Calculated properties

Compound; Space group; Functional; Result
YbMn₄Al₈; I4/mmm, tetragonal; r²SCAN; "G-modulus 80.6 GPa; Young's modulus 186 GPa; lateral contraction ratio ν 0.15; calculated density 5.02 g/cm³; bulk modulus (K) 88.8 GPa; universal elastic anisotropy index 0.09"
ScHfRh₂; P4/mmm, tetragonal; r²SCAN; heat of formation -0.99 eV atom⁻¹
ZrTaNi6; P-6m2; r²SCAN; "λ at the reflectance dip 630 nm; dip reflectivity R_dip 57 %"
MgPt₅Ag₂; I4/mmm, tetragonal; r²SCAN; "average atomic basin volume of magnesium from Bader analysis 4.8 Å3; average atomic basin volume of platinum from Bader analysis 18.2 Å3; average atomic basin volume of silver from Bader analysis 14.8 Å3"